{"formula": "Mn at the Σ3 (111)[1-10] STGB in bcc Mo", "case": "sitting substitutionally on Mo positions, solute excess counted as 2.91 solute atoms per nm²", "xc": "PBEsol + Landauer transport", "remark": "the same calculation in r2SCAN missed its lab check on pure metals' clean boundaries; what a magnetic solute adds depends strongly on the functional; the functionals differ on the solute's moment; may not be converged; its magnetic state is unsure", "excess specific resistance relative to the clean boundary [fΩ m²]": 0.049, "RA product [fΩ m²]": 0.821, "mean probability of electron backscattering at the interface [%]": 50.7, "ballistic Landauer conductance per unit area [×10¹⁵ S/m²]": 0.6171}